First-principles data

mBJ run on CdHg2Zn2S5 (Imm2), -0.75% biaxial strain in the (010) plane finished: electron effective mass m* = 0.23 m0
DFT (PBE) run on YLuO3 (P3m1), under biaxial strain of -3% in the (0001) plane finished: electron effective mass m* = 0.51 m0
PBE+D3(BJ) run on Zr2Sn2S7Se (P3m1), at 2 GPa finished: electron effective mass m* = 0.63 m0
DFT (PBE) run on In2GeSnO7 (Cm) finished: electron effective mass m* = 0.22 m0
DFT (PBEsol) run on Ba3Ti2SnO9 (Pmm2) finished: electron effective mass m* = 1.46 m0
GLLB-SC run on Cd3Zn3S5Te (P3m1) finished: electron effective mass m* = 0.16 m0
PBE+U+D3(BJ)-ATM run on BaSc2SnO6 (R32) finished: electron effective mass m* = 0.41 m0
DFT (PBEsol) run on CsLuSn2O6 (I-42m) finished: electron effective mass m* = 0.23 m0
optB88-vdW run on ZrGeSiO6 (P2) finished: electron effective mass m* = 0.78 m0
DFT (PBEsol) run on SnPbSi2O8 (Pm) finished: electron effective mass m* = 0.29 m0
rSCAN run on GaAl2P3 (I-4m2), +2% (100) biaxial strain, out-of-plane dimension fixed (remark: doubtful) finished: electron effective mass m* = 0.35 m0
DFT (r2SCAN) run on YScInN3 (I4mm), +1% biaxial strain in the (100) plane (remark: doubtful) finished: electron effective mass m* = 0.34 m0
DFT-LDA run on K2TaNbO6 (R3m), under biaxial strain of -1.5% in the (0001) plane (remark: doubtful) finished: electron effective mass m* = 0.46 m0
DFT (PBEsol) run on AgTaS3 (R3c) finished: electron effective mass m* = 0.41 m0
DFT (PBE) run on Pb2ZrSnO6 (Pmm2) finished: electron effective mass m* = 0.34 m0
PBE+D2 run on InGaAl2S6 (P-3m1) finished: electron effective mass m* = 0.46 m0